With r2SCAN+rVV10, we obtain for the ligand transfer F* + HCOOH → HCOO* + HF, which hands HCOO to a top Hf atom (originally bonded to 6 F) on HfF4(100) (1.52 nm² cell) an interatomic O-Hf distance in the activated complex (bond made by the reaction) of 2.18 Å, an interatomic H-F distance in the activated complex (bond made by the reaction) of 1.03 Å, a r(H-O) at the TS, bond broken of 1.38 Å, a r(F-Hf) at the TS, bond broken of 2.15 Å and a minimum possible magnitude of the TS imaginary frequency of 260 1/cm.